Simulation summary

tetragonal MnCoPd₃Ni₃ (space group P-4m2); MACE-MPA-0 (machine-learned potential) (remark: not the ground state; without LO-TO splitting); top zone-centre optical mode: 228 1/cm
cubic ZrAl₃ (space group Pm-3m), on the lattice of RhAl3; PBE (remark: without LO-TO splitting); top zone-centre optical mode: 421 1/cm